At the transition-state theory with Eckart tunneling on ωB97M-V//ωB97X-D3(BJ) level, the homogeneous gas reaction in which Ir(CH$_{2}$CHCH$_{2}$)(CO)$_{3}$ oxidatively adds CH$_{3}$CH$_{2}$I to afford Ir(CH$_{2}$CHCH$_{2}$)(C$_{2}$H$_{5}$)I(CO)$_{3}$ (remark: this method missed its lab check on rates; may be far slower at low pressure; backside and radical paths weren't searched) shows a log10 of the high-pressure-limit rate constant (cm³ molecule⁻¹ s⁻¹) at 100 °C of -39.5, a log10 of the high-pressure-limit rate constant (cm³ molecule⁻¹ s⁻¹) at 200 °C of -34.3, a log10 of the high-pressure-limit rate constant (cm³ molecule⁻¹ s⁻¹) at 300 °C of -30.9 and a log10 of the high-pressure-limit rate constant (cm³ molecule⁻¹ s⁻¹) at 400 °C of -28.5.
At the PBEsol on HSE06 geometries level, Al replacing Si paired with Al replacing Si in zircon-type ZrSiO$_{4}$ (charge -1, spin 1/2, about Cs symmetry, nucleus: O with 1 Al at 1.73 Å and 2 Zr at 2.05 to 2.20 Å, 2.78 Å from the atom with the most spin, mean of 2 alike) (remark: this charge is never the stable one; the sign means little, as η is near 1) shows a ¹⁷O quadrupole coupling constant of 0.07 MHz.
At the GGA-PBEsol level, an ordered alloy with Al substituting for 1 of 8 In atoms in In1 P1 in F$\bar{4}$3m (charge-neutral In$_{7}$AlP$_{8}$ cell with F$\bar{4}$3m symmetry, under [111] uniaxial tensile stress, remaining stresses zero) shows a true stress at 15% tensile strain of 12.7 GPa, a true stress at 17.5% tensile strain of 12.9 GPa, a true stress at 18.8% tensile strain of 12.8 GPa and a true stress at 20% tensile strain of 12.3 GPa.
According to r²SCAN, an In atom (bonded to 5 O; 3.77 Å from the defect) at an O vacancy (charge 0; the missing O was bonded to 3 In; nearest metals In at 1.7 Å, In at 2.1 Å, In at 3.4 Å, In at 3.6 Å and In at 3.8 Å) in amorphous In-Zn oxide (In:Zn = 2:1) (remark: not checked against measurements; a learned potential made the glass; it may ionize in a larger cell; with the core hole its sign may differ) has an In 1s binding energy shift without final-state effects, relative to the In average in the defect-free film of 0.09 eV and an initial-state indium 1s core-electron binding energy minus that of the same atom without the defect of -0.09 eV.
According to r2SCAN+rVV10, the reaction GaCl2* + H* → GaCl* + HCl(g) (elimination from an adsorbed fragment; the group's Cl leaves with the other site's H) at two bonded surface atoms (Al-H and N-GaCl2) on AlN(10$\bar{1}$0) slab, otherwise clean (simulation cell of area 1.23 nm²) (remark: its k-points omit Γ, so the gap may be too wide; the surface rearranged as it relaxed) has a slab HOMO energy vs. vacuum before reaction of -5.82 eV, a slab LUMO energy relative to vacuum before the reaction step of -2.93 eV, an ε$_{HOMO}$ of the product slab relative to the vacuum level after removal of any volatile product of -5.92 eV and an energy of the slab's lowest unoccupied state relative to the vacuum level after reaction and removal of any gas-phase product of -2.93 eV.
According to r²SCAN, an In atom (bonded to 6 O; 3.88 Å from the defect) at an O vacancy (charge 0; the missing O was bonded to 1 In and 2 Ga; nearest metals In at 1.5 Å, Ga at 1.9 Å, In at 3.2 Å, Ga at 3.2 Å and Ga at 3.4 Å) in amorphous In-Ga-O with In:Ga = 2:1 (remark: such values missed their lab check, which had only other elements; a learned potential made the glass; includes a lasting rearrangement of the glass) has a C_Q(¹¹⁵In) of 333 MHz and a η$_{Q}$ of 0.30.
At the r²SCAN level, cleavage along a (111) plane doped with Li at Ir sites in Ir in Fm$\bar{3}$m (Li at the cleaved surface after relaxation, Li areal density 3.91 nm⁻², i.e. 1 per 4 in-plane primitive cells, uncharged cell, interlayer spacing 2.22 Å at the cut) shows a Li Bader charge of 0.87 e, a closest Li-Ir contact of 2.744 Å and a z(Li) − z(topmost host atom) of 0.38 Å.
According to transition-state theory on r2SCAN+rVV10, a single Ru adatom at a close-packed step of Au(100) (remark: this method missed its lab check on barriers; the adatom is metastable, as it's lower once it enters or rearranges the surface) has a hop-over (roll-over) step-descent rate per path at 25 °C of 2.6e-10 s⁻¹, a hop-over (roll-over) step-descent rate per path at 100 °C of 7.6e-06 s⁻¹, a hop-over (roll-over) step-descent rate per path at 250 °C of 0.96 s⁻¹ and a hop-over (roll-over) step-descent rate per path at 400 °C of 650 s⁻¹.